When ZnMnO<sub>2</sub>F<sub>2</sub> [Cmmm, #65] is calculated with rVV10, the computed band gap is 0.00 eV.